DFT results

We ran r²SCAN on MgTiO<sub>3</sub> (P2<sub>1</sub>/c, No. 14) and found that its net spin moment is 0.00 μB per atom. We ran r²SCAN on Zn<sub>5</sub>Ga<sub>16</sub>Ge<sub>3</sub>As<sub>24</sub>(10-1) (P2, No. 3) and found that its surface formation energy is 0.90 J m⁻². When Sr6Ru5O18 (R-3) is calculated with r²SCAN, the cell volume per atom is 12.5 Å³/atom. When FeNi<sub>2</sub>Rh(212) (P4/mmm, No. 123) is calculated with r²SCAN, the electron work function is 4.54 eV. When Zn<sub>3</sub>Al<sub>4</sub>O<sub>9</sub> (C2/c, No. 15) is calculated with r²SCAN, the m<sub>e</sub>* is 0.38 m_0. When cubic perovskite CsMgCl<sub>3</sub> is calculated with r2SCAN+rVV10, the net spin moment is 0.00 μB per atom. We ran r²SCAN on Y<sub>12</sub>Co<sub>35</sub>PdB<sub>24</sub> (Cmmm, No. 65) and found that its theoretical density is 7.44 g/cm^3, its atomisation energy per atom is 5.51 eV/atom and its Fermi-level density of states is 0.269 per eV per atom. We ran r²SCAN on the (0001) surface of V2Ag6C (P-3m1) and found that its surface formation energy is 0.88 J m⁻². We ran r2SCAN+rVV10 on KHg2GaS4 (I222) and found that its shear modulus of elasticity is 14 GPa and its Young's modulus is 37 GPa. We ran LDA on Th<sub>2</sub>O<sub>3</sub>Te (P4/nmm, No. 129) (compare: mixture) and found that its V<sub>0</sub> (LDA) is 17.35 Å³/atom and its E<sub>f</sub> (LDA) is -3.535 eV/atom. We ran r²SCAN on TiTaN2 (P63/mmc) (remark: the magnetic order is undecided) and found that its net spin moment is 0.11 μB per atom. We ran r²SCAN on Dy(IO<sub>3</sub>)<sub>3</sub> (P2<sub>1</sub>/c, No. 14) and found that its theoretical density is 5.78 g/cm^3 and its signed distance to the hull of all other phases (positive above) is -73 meV per atom. Experimentally, Dy(IO3)3 (phase not stated) has a density of 5.86 g/cm³ (calculated X-ray density).